Computed values

* substrate-free HfO<sub>2</sub> film with a thickness of 6 cation layers, cut parallel to the (001) plane of the polar Pca21 crystal, c as polar axis, F⁻ addition and O → F exchange on the (+) and (−) surfaces respectively, 2 each per 26 Å² cell, surface polarity as cut: HSE06 on r2SCAN+rVV10 geometries (remark: not checked against measurements; the film left that phase as it relaxed, and what it became depends on the search) slab excess energy over the bulk crystal and isolated HF and H<sub>2</sub>O at 0 K, divided by the combined area of both faces -0.261 J/m², energy with respect to the bulk monoclinic (P21/c) phase and isolated HF and H<sub>2</sub>O molecules at 0 K 1.4 meV per cation, vacuum level step across the film (positive-polarization side minus negative-polarization side) 0.00 eV